| Formula | Symmetry | Functional | Heat of formation [eV/atom] |
|---|---|---|---|
| CdGaAlS4 | I-4 | DFT (r2SCAN) | -1.00 |